DFT results

HSE06 on r2SCAN geometries gives an O atom (bonded to 3 In and 1 Ga; 3.94 Å from the defect) at interstitial H (charge +1; as a hydroxyl; nearest metals Ga at 2.3 Å, In at 2.5 Å, In at 2.8 Å, In at 3.1 Å and Zn at 3.2 Å) in InGaZnO4 quenched into the amorphous state at 3 K ps⁻¹ (remark: such values missed their lab check; a learned potential made the glass) a C_Q(¹⁷O) of 3.01 MHz.